{"compound": "NaSiVO5", "space_group": "C2/c", "method": "PBE+U", "volume per atom [Å³ per atom]": 11}
{"compound": "Sn3Si4C3Ge4", "space_group": "R3m", "method": "DFT-LDA", "remark": "doubtful: it includes the strain energy of another functional's geometry", "ΔH_f [eV/atom]": 0.4}
{"compound": "AlGaInN3", "space_group": "P3m1", "method": "GGA-PBEsol", "directional harmonic mean hole mass ⟨1/m_h*⟩⁻¹ [m₀]": 0.704}
{"compound": "Bi2O2Se", "space_group": "I4/mmm", "system": "+1.5% uniaxial strain along [001]", "method": "r2SCAN+D4", "computed energy gap [eV]": 0.8}